Computed values

- α-quartz silica (P3<sub>2</sub>21), Sn-P pair (Sn<sub>Si</sub>–P<sub>Si</sub>), charge +1, atom: O with 1 P at 1.52 Å and 1 Sn at 1.98 Å, 1.5 Å from the defect: PBEsol ΔSCF on r2SCAN geometries (remark: such values missed their lab check) O 1s core-level binding energy shift from the defect-free crystal 1.75 eV
- bare, unpassivated (001) surface of the monoclinic polymorph of HfO<sub>2</sub>, O atom (bonded to H and C, and to 2 Hf of the surface; donating an H bond to O) of intact adsorbed EtOH, surface coverage 0.95 nm⁻²: PBEsol ΔSCF on r2SCAN+rVV10 geometries (remark: not checked against measurements; the surface is metastable, as it has a lower form; at best metastable, as a reacted form is lower) core-level O 1s binding-energy shift (relative to O bonded to H and C in gaseous EtOH) 0.53 eV
- InGaZnO<sub>4</sub> (amorphous), O atom (of a hydroxyl; neighbours Ga at 1.84 Å (which has 4 O), In at 2.12 Å (5 O); H at 1.042 Å; 1.04 Å from the defect) at interstitial H (charge +1; as a hydroxyl; nearest metals Ga at 2.3 Å, In at 2.7 Å, In at 2.8 Å, Ga at 2.8 Å and In at 3.0 Å): HSE06 ΔSCF on r2SCAN geometries (remark: a learned potential made the glass; without the cell's charged background, about 0.2 eV higher per unit of positive charge) core-electron binding energy shift ΔCEBE of O 1s from the O mean in the defect-free film 1.35 eV
- monoclinic zirconia (P2<sub>1</sub>/c), Ba incorporated on the Zr sublattice (Ba<sub>Zr</sub>), charge -2, atom: O with 2 Zr at 1.94 to 2.07 Å and 1 Ba at 2.42 Å, 2.4 Å from the defect: PBEsol ΔSCF on r2SCAN geometries (remark: such values missed their lab check; HSE06 may give another structure) oxygen 1s core-electron binding energy minus its value at the same site in the defect-free lattice -0.86 eV, O 1s core-level shift with respect to the site-averaged pristine bulk value -1.08 eV
- SiO<sub>2</sub>-covered Si(110) (model #2), O atom (bonded to 3 Si at 1.77 to 1.91 Å; 1.8 Å from the defect's centre; 3.1 Å into the amorphous SiO2 from the interface) at a Si dangling bond (backed by three O) (charge +1; 3.2 Å into the amorphous SiO2 from the interface) in a stack: HSE06 ΔSCF (remark: atoms' shifts narrowly missed their lab check; one small model of the interface) O 1s CLS vs. mean BE inside defect-free a-SiO<sub>2</sub> 2.32 eV
- Mo(110)/a-Al<sub>2</sub>O<sub>3</sub>/Mo(110) stack with 6.2 extra O atoms per nm², O atom (bonded to 3 Al at 1.95 to 2.02 Å and 2 Mo at 2.41 to 2.50 Å; 2.7 Å from the defect's centre; 2.2 Å into the amorphous Al2O3 from the electrode's outer plane) at an O vacancy (1.2 Å outside the electrode's outer plane) in a stack: PBEsol ΔSCF on r2SCAN geometries (remark: atoms' shifts narrowly missed their lab check; one small model of the interface; the stack has a lower, rebuilt form; the shift's zero is unsure by a few tenths of an eV) O 1s CLS vs. the mean BE 3–5.5 Å from the metal in defect-free a-Al<sub>2</sub>O<sub>3</sub> -1.19 eV, O 1s binding energy shift due to initial-state effects, taking as reference the mean line 3 to 5.5 Å from the metal in the defect-free amorphous Al<sub>2</sub>O<sub>3</sub> layer 0.03 eV, screening part of the O 1s XPS chemical shift, measured from the mean line position 3–5.5 Å away from the metal in amorphous Al<sub>2</sub>O<sub>3</sub> with the defect absent -1.22 eV
- amorphous oxide of In and Zn in the atomic ratio 1:3, O atom (neighbours Zn at 1.97 Å (which has 4 O), Zn at 1.98 Å (4 O), In at 2.09 Å (5 O), Zn at 2.37 Å (4 O); 2.52 Å from the defect) at an O vacancy holding one H (charge +1; as H on metal; the missing O was bonded to 1 In and 3 Zn; nearest metals Zn at 1.9 Å, Zn at 2.0 Å, In at 2.3 Å, Zn at 2.4 Å and Zn at 3.1 Å): HSE06 ΔSCF on r2SCAN geometries (remark: not checked against measurements; a learned potential made the glass; without the cell's charged background, about 0.2 eV higher per unit of positive charge) core-electron binding energy shift ΔCEBE of O 1s from the O mean in the defect-free film 0.14 eV
- amorphous mixed oxide of indium, gallium and zinc in the atomic proportions 4:2:3, O atom (neighbours Ga at 1.90 Å (which has 4 O), Ga at 1.99 Å (4 O), In at 2.19 Å (5 O), In at 2.54 Å (5 O); 2.11 Å from the defect) at an O vacancy (charge +2; the missing O was bonded to 3 In; nearest metals In at 2.3 Å, In at 2.4 Å, In at 2.7 Å, Ga at 3.0 Å and Zn at 3.1 Å): HSE06 ΔSCF on r2SCAN geometries (remark: not checked against measurements; a learned potential made the glass; includes a lasting rearrangement of the glass; without the cell's charged background, about 0.2 eV higher per unit of positive charge) core-electron binding energy shift ΔCEBE of O 1s from the O mean in the defect-free film 0.70 eV
- amorphous Al<sub>2</sub>O<sub>3</sub> film on amorphous InGaZn<sub>4</sub>O<sub>7</sub>, O atom (bonded to 2 Al at 1.84 to 1.85 Å and 1 In at 2.13 Å; 3.7 Å from the defect's centre; 1.6 Å into the amorphous Al2O3 from the interface) at an O vacancy with added 2 H (charge +4; 0.3 Å into the amorphous InGaZn4O7 from the interface) in a stack: r2SCAN ΔSCF on HSE06 geometries (remark: atoms' shifts narrowly missed their lab check; one small model of the interface; includes a wider rearrangement of the stack; atoms move off their sites; the passivant doesn't stay bonded at the defect) ΔE<sub>B</sub>(O 1s) relative to the same atom in the defect-free system 0.96 eV
- amorphous In-Ga-Zn oxide (In:Ga:Zn = 5:1:3), O atom (neighbours Zn at 1.94 Å (which has 4 O), In at 2.16 Å (6 O), In at 2.17 Å (6 O), In at 2.23 Å (6 O)), defect-free, quenched sample 4: r2SCAN ΔSCF (remark: not checked against measurements; a learned potential made the glass) core-electron binding energy shift ΔCEBE of O 1s from the O mean in the defect-free film 0.06 eV
- bare MgO (100) substrate, O atom (bonded to C, and to Mg of the surface; one of 2 alike) of intact adsorbed CO2, surface coverage 0.71 nm⁻²: HSE06 ΔSCF on r2SCAN+rVV10 geometries (remark: not checked against measurements) ΔE<sub>B</sub>(O 1s) relative to C-bonded O in CO<sub>2</sub> gas -5.39 eV
- monoclinic HfO<sub>2</sub>(001) slab supported on non-crystalline SiO<sub>2</sub>, O atom (bonded to 3 Si at 1.77 to 1.81 Å; 4.0 Å from the defect's centre; 4.0 Å into the amorphous SiO2 from the interface) at an O vacancy (charge +2; 3.5 Å into the amorphous SiO2 from the interface) in a stack: r2SCAN ΔSCF on HSE06 geometries (remark: atoms' shifts narrowly missed their lab check; one small model of the interface; includes a wider rearrangement of the stack; atoms move off their sites; includes this model's interface dipole; not converged with the cell's size) E<sub>B</sub>(O 1s) − mean E<sub>B</sub>(O 1s, interior of defect-free monoclinic HfO<sub>2</sub>) 4.31 eV
- amorphous oxide of In and Ga in the atomic ratio 1:5, O atom (neighbours Ga at 1.87 Å (which has 4 O), Ga at 1.87 Å (5 O), Ga at 1.99 Å (4 O); 2.54 Å from the defect) at interstitial H (charge -1; as H on metal; nearest metals Ga at 1.6 Å, In at 2.5 Å, Ga at 3.0 Å, Ga at 3.2 Å and Ga at 3.5 Å): HSE06 ΔSCF on r2SCAN geometries (remark: not checked against measurements; a learned potential made the glass; usually not the lowest form at this charge; without the cell's charged background, about 0.2 eV higher per unit of positive charge) core-electron binding energy shift ΔCEBE of O 1s from the O mean in the defect-free film -0.53 eV
- Si(100)-(2×1), with one H on each dimer atom, O atom (in C2HF3O2; bonded to H and C) of reacted CF3COOH (inserted into a surface Si-Si bond), coverage 0.85 per nm²: r2SCAN ΔSCF on r2SCAN+rVV10 geometries (remark: not checked against measurements; other products may be lower) O 1s core-level shift with respect to the O atom bound to H and C in gaseous CF<sub>3</sub>COOH -3.36 eV, initial-state part of the O 1s shift (relative to O bonded to H and C in gaseous CF3COOH) -1.16 eV, final-state (screening) part of the O 1s shift (relative to O bonded to H and C in gaseous CF3COOH) -2.20 eV
- HfO2/SiO2 on Si(001), O atom (bonded to 2 Si at 1.60 to 1.73 Å with an angle of 159°; 3.3 Å from the defect's centre; at the Si/SiO2 interface at the channel's upper face) at interstitial H (charge -1; 0.4 Å into the Si from the Si/SiO2 interface at the channel's upper face) in a stack: PBEsol ΔSCF on HSE06 geometries (remark: atoms' shifts narrowly missed their lab check; one small model of the interface) O 1s BE shift vs. the mean BE inside defect-free a-SiO<sub>2</sub> on the channel's top surface -2.12 eV, initial-state part of the O 1s shift (relative to the mean line inside the amorphous SiO2 on the channel's upper face without the defect) -0.95 eV, final-state (screening) part of the O 1s shift (relative to the mean line inside the amorphous SiO2 on the channel's upper face without the defect) -1.17 eV
- clean NiSi(010) (Pnma setting, b the shortest axis), O atom (bonded to O, and to Si of the surface; one of 2 alike) of intact adsorbed O3, surface coverage 0.89 nm⁻²: RPBE ΔSCF on r2SCAN+rVV10 geometries (remark: not checked against measurements; the thin slab distorts; the surface is metastable, as it has a lower form; at best metastable, as a reacted form is lower) O 1s binding energy shift relative to O bonded to O in gas-phase O<sub>3</sub>, after adding the work function of the adsorbate-free surface -5.77 eV